Computed values

PdPtCuGa [P4/nmm] by r2SCAN => density 13.08 g/cm³, cohesive energy 4.64 eV/atom, states at Fermi level 0.231 per eV per atom